DFT results

LiPt2Sn [Fm-3m] / GGA-PBE / mean atomic volume 16.1 Å³ per atom